Rb$_3$CrO(CO$_3$)$_2$ (#10); r2SCAN+U; crystal density: 3.41 g/cm³; energy above the convex hull of competing phases: 81 meV/atom